a-HfO₂ with a Co₃Pt metal gate by r2SCAN meta-GGA (remark: a learned potential made the glass; this method failed a lab check: effective work function on HfO₂) → effective work function 4.523 eV
ZnS (110)–NiSi₂ interface by r²SCAN with HSE06 band edges (remark: this method failed a lab check: a barrier's change between two contacts on one III–V crystal; this method failed a lab check: a barrier's change between two nitrides or other such compounds on Si or Ge) → n-SBH 1.70 eV, p-SBH 1.66 eV
VN on 6H-SiC(0001) by r²SCAN with HSE06 band edges (remark: this method failed its lab check) → n-SBH 1.54 eV, p-SBH 1.37 eV
Ge/InₓGa₁₋ₓAs (x = 0.125) grown on Ge(110) by HSE06+SOC → hole barrier from Ge into In₀.₁₂₅Ga₀.₈₇₅As 0.498 eV, theoretical energy gap of Ge 0.716 eV, theoretical energy gap of In₀.₁₂₅Ga₀.₈₇₅As 1.110 eV
amorphous Sc0.8Zr0.2O1.37N0.15 on GaN by dielectric-dependent PBE0 (remark: a learned potential made the glass) → theoretical E_g of the dielectric 4.900 eV
wurtzite-type GaN (11−20) covered by Ru (0001) by r²SCAN+rVV10 (remark: this method failed its lab check) → interface separation energy 2.64 J m⁻², work of adhesion (capped at twice the metal surface energy) 2.64 J m⁻², Young–Dupré contact angle 101 degrees
Sc₂O₃ (100) on a Bi₂MgO₆ (100) substrate by r²SCAN+rVV10 → work of separation per unit area 1.77 J m⁻², shortest nearest-neighbor distance across the interface 2.03 Å, interface dipole Δ -2.26 eV
F-43m BeSe(100) on R-3c CaCO3(10-14) by r²SCAN+rVV10 with HSE06 band edges → hole barrier from BeSe into CaCO₃ 2.93 eV, electron barrier from CaCO₃ into BeSe -0.87 eV
Ti₃SiC₂ (0001) on an InGaN₂ (100) [wurtzite (11-20)] substrate by r²SCAN+rVV10 → shortest nearest-neighbor distance across the interface 1.95 Å, interface dipole Δ 1.08 eV
InGaP₂ (110)–NiAs₂ interface by r2SCAN meta-GGA → interfacial energy γ 0.84 J m⁻²
TiGe₂ (111) on a Tl₂O (0001) substrate by r²SCAN+rVV10 (remark: this method failed a lab check: work of separation) → work of separation per unit area 0.43 J m⁻²
wolframite-type InTaO₄ (−111) covered by Pt (001) by r²SCAN+rVV10 (remark: this method failed a lab check: a work of adhesion's change between two substrates) → interface separation energy 1.33 J m⁻², work of adhesion (capped at twice the metal surface energy) 1.33 J m⁻², Young–Dupré contact angle 118 degrees
amorphous Ta0.6Ti0.4O2.3 on Si by dielectric-dependent PBE0 (remark: a learned potential made the glass; this method failed its lab check) → theoretical E_g of the dielectric 5.302 eV
Bi₂O₃ (10-1)/PbS (111) by r²SCAN+rVV10 with HSE06 band edges → hole barrier from Bi₂O₃ into PbS -2.05 eV
ThN (100) deposited on HfO₂ (010) [Pbca] by r²SCAN+rVV10 with HSE06 band edges (remark: this method failed a lab check: a barrier's change between two metals on one substrate) → n-SBH 1.33 eV, p-SBH 4.68 eV
a-Al₂O₃ with a crystalline MoSc metal gate by r2SCAN meta-GGA (remark: a learned potential made the glass; this method failed its lab check) → effective work function 3.596 eV